DFT results

crystal & symmetry & functional & number of electrons in occupied 2p states per N atom & occupied N 2p band center relative to the valence band maximum [eV] & number of electrons in occupied 1s states per H atom & occupied H 1s band center relative to the valence band maximum [eV] & number of electrons in occupied 3d states per Zn atom & occupied Zn 3d band center relative to the valence band maximum [eV] \\
\hline
C13H12Cl3N3Zn & P-1 & r²SCAN+rVV10 & 3.9 & -6.36 & 0.6 & -6.72 & 10 & -5.92 \\